{"formula": "NiCoSi4", "sg": "No. 12", "case": "-1.6% biaxial strain in the (001) plane", "xc": "DFT-r2SCAN", "density of states within about 0.4 eV of the Fermi level [states/eV per atom]": 0.161}
{"formula": "CoNi3Si8", "sg": "C2/m", "xc": "DFT-r2SCAN", "density of states within about 0.4 eV of the Fermi level [states/eV per atom]": 0.184}
{"formula": "Ti3CN2", "sg": "No. 65", "xc": "DFT-r2SCAN", "density of states within about 0.4 eV of the Fermi level [states/eV per atom]": 0.341}
{"formula": "Pt3TiSSe7", "sg": "No. 6", "case": "+2.4% uniaxial strain along [010], other dimensions held", "xc": "r²SCAN+D3(BJ)", "density of states within about 0.4 eV of the Fermi level [states/eV per atom]": 0.176, "energy relative to the unstrained cell [meV/atom]": 5.664, "uniaxial stress, positive in tension [GPa]": 3.579}